harmonic transition-state theory on RPBE//rev-vdW-DF2 run on the reaction SiCl3CH3* → SiCl2CH3* + Cl* on Si-terminated ZrSi2(021) (axes c < a < b) (remark: DFT didn't follow the whole path; the reactant is unbound in this method, so this means little) finished: log10 of the forward rate constant in s⁻¹ at 200 °C = 3.5, log10 of the forward rate constant in s⁻¹ at 300 °C = 5.0, log10 of the forward rate constant in s⁻¹ at 400 °C = 6.0
RPBE//rev-vdW-DF2 run on the reaction 4 RuSi(s) + [RuCl2(CO)3]2(g) → 3 SiO2(s) + 6 Ru(s) + 6 C(s) + SiCl4(g) (remark: this method missed its lab check, putting depositions too far uphill) finished: ΔE_rxn (electronic) = -10.57 eV, free energy change of the reaction at 200 °C, 1 bar of each gas = -9.18 eV, free energy change of the reaction at 300 °C, 1 bar of each gas = -8.91 eV, free energy change of the reaction at 400 °C, 1 bar of each gas = -8.63 eV
harmonic transition-state theory on optB88-vdW//rev-vdW-DF2 run on bond scission of adsorbed AlHBr that gives AlBr* and H* on molybdenum (110) (remark: the same calculation in rev-vdW-DF2 missed its lab check on barriers) finished: 300 °C reverse rate constant per site at unit coverages, log10(k/s⁻¹) = 10.4
rev-vdW-DF2 run on CHCHC adsorbed on Ni/Si-terminated NiSi(010) (axes b < a < c) finished: total net Bader charge summed over the adsorbate atoms = -2.19 e, ΔΦ_ads at an area of 1.16 nm² per adsorbate = -0.34 eV, highest harmonic wavenumber of the adsorbate = 3008 cm^-1
transition-state theory on r²SCAN+rVV10 run on clean Pt(111) surface, reaction Ru(dmbd)(CO)3 → C9H9O3Ru* + H* (by C-H scission; Ru(dmbd)(CO)3 = tricarbonyl(2,3-dimethylbutadiene)ruthenium), 1.07 nm² periodic slab, gas held at 10 Pa (remark: this method missed its lab check on sticking probabilities; its electronic state is in doubt; with estimated vibrations) finished: common logarithm of the rate coefficient for the reverse process (per second) at 250 °C = 6.9, log10 of the reaction probability at 250 °C = 0.0
DFT-r2SCAN run on non-crystalline In–Ga–Zn oxide with [In]:[Ga]:[Zn] = 2:1:2, Ga atom (bonded to 4 O at 1.82 to 1.92 Å), defect-free quenched configuration #1 (remark: such values missed their lab check; a learned potential made the glass) finished: C_Q(⁷¹Ga) = 16.7 MHz, electric field gradient asymmetry parameter = 0.68
RPBE-D3//r²SCAN+rVV10 run on O3 bound to hydroxylated monoclinic ZrO2(-111), areal density of bridging OH 4.5/nm², non-dissociative adsorption, θ = 0.75 nm⁻² (remark: not checked against measurements) finished: adsorbate binding energy E_b (more negative = stronger binding) = -0.26 eV
DD-RSH-CAM run on alpha-AlF3 (space group R-3c), interstitial Cr finished: distance between Cr and its nearest neighbor F in the +2 charge state = 2.03 Å, distance between Cr and its nearest neighbor F in the +1 charge state = 2.24 Å, distance between Cr and its nearest neighbor F in the -2 charge state = 2.05 Å, distance between Cr and its nearest neighbor F in the -3 charge state = 1.98 Å
ωB97X-D3(BJ) run on gaseous AlMe2(dmp), name: (3-dimethylaminopropyl)dimethylaluminium finished: maximum C-Al-N angle = 106 °
r²SCAN+rVV10 run on Cl-terminated α-cristobalite SiO2(101) (4.9 Cl nm⁻²), etch step (*O)3SiCl + HF(g) + H2O(g) → (*O)3SiF + HCl(g) + H2O(g) (HF replacing Cl, with H2O as the proton's relay), A_cell = 1.63 nm² (remark: so low a frequency is only rough) finished: lower bound on the imaginary frequency of the transition state = 38 cm^-1
transition-state theory on rev-vdW-DF2//r²SCAN+rVV10 (no better than guessing on published processes) run on bare Cu(111) versus amorphous SiO2 with 4.1 OH per nm², initial uptake of HfCl4 after the inhibitor pivalic acid (100 Pa; a layer with a one-molecule gap in each cell wherever it stays), precursor at 10 Pa (remark: this method missed its lab check on sticking probabilities; first steps on ideal surfaces, not a film's selectivity; one patch of a glass that a learned potential made; the slab has a lower form; this approach missed its lab check on selectivity; uptake on Cu(111) is rough; uptake on SiO2 may be too low) finished: log10 uptake rate on Cu(111) minus log10 uptake rate on SiO2 at 150 °C = 0.1
PBEsol ΔSCF on HSE06 geometries run on amorphous Al2O3 on amorphous InGaZnO4, O atom (bonded to 2 Ga at 1.88 to 1.98 Å and 1 Zn at 1.97 Å; 2.9 Å from the defect's centre; 2.6 Å into the amorphous InGaZnO4 from the interface) at a Ga vacancy with added 2 H (charge -1; 2.0 Å into the amorphous InGaZnO4 from the interface) in a stack (remark: atoms' shifts narrowly missed their lab check; one small model of the interface; includes a wider rearrangement of the stack; a lower structure may be missing) finished: O 1s XPS peak shift toward higher binding energy from the average position inside the amorphous InGaZnO4 before the defect is introduced = -0.41 eV, ΔE_init(O 1s) relative to the mean binding energy inside defect-free a-InGaZnO4 = -0.67 eV, final-state relaxation component of the oxygen 1s photoemission shift from the average line inside the amorphous InGaZnO4 before the defect is introduced = 0.26 eV